Computed values

Substitutional Pd on the Al site (PdAl) in alpha-Al2O3 [R-3c, No. 167] (net charge +1 e) was studied in DFT-HSE06, where its smallest eigenvalue of the on-site force-constant matrix of Pd equals 46.7 eV/Å², its intermediate principal on-site spring constant k_mid of palladium equals 49.6 eV/Å² and its maximum principal value of the onsite force-constant tensor Φii of the palladium atom equals 49.6 eV/Å².